Within WC, the Cu$_5$PtSc$_6$(0 1 0) surface in Cmmm (d$_{slab}$ = 13.6 Å) is found to have a work function of 2.85 eV. Within HSE06, the TaTiB$_3$(0 0 1) surface in Cmcm (d$_{slab}$ = 7.7 Å) is found to have a work function of 4.31 eV. Within HSE06, the In$_5$Cu(1 0 0) surface in I4/mcm (d$_{slab}$ = 10.4 Å) is found to have a work function of 4.03 eV. A (110) film of Mn$_2$VNb (approximately 10 Å thick, with Re on the outermost Mn sites) was studied in rev-vdW-DF2, where its work function equals 5.23 eV. Within HISS, a (100) film of Ag2Sn (about 7 Å thick) is found to have a work function of 4.27 eV. Within PBEsol+SOC, the VS(11$\bar{2}$0) surface in P$\bar{6}$m2 (d$_{slab}$ = 6.2 Å) is found to have a work function of 4.04 eV. A (100) film of ZnPt$_2$Rh (~8 Å slab cut parallel to the {110} planes of the tetragonal parent structure) was studied in LDA, where its work function equals 5.45 eV. The As$_{\mathrm{Te}}^{0}$ defect (6-fold site) in a sheet of As$_2$Te$_3$ (35-atom simulation cell) was studied in r2SCAN, where its work function equals 5.04 eV. Within TPSS, the IrSb$_2$(0 1 0) surface in P2$_1$/c (d$_{slab}$ = 13.1 Å) is found to have a work function of 4.62 eV. Within PBEsol, the SnZr$_2$(0 0 1) surface in Pnma (d$_{slab}$ = 13.7 Å) is found to have a work function of 3.35 eV. The (11-20) surface of Ti3WRu4 in R-3m (10.8 Å film) was studied in PBEsol, where its work function equals 4.66 eV. Within HISS, the La$_2$Ca$_3$(11$\bar{2}$0) surface in R$\bar{3}$m (d$_{slab}$ = 5.6 Å) is found to have a work function of 2.80 eV.